Computed values

HSE06 gives Se2S in No. 13 a theoretical Eg of 2.0 eV. perturbation theory (r2SCAN) predicts that Au3AsS3 in No. 161 (temperature: 600, bands: hse06, carriers: electrons, doping: 19) has an ε∞ used in AMSET of 9.3.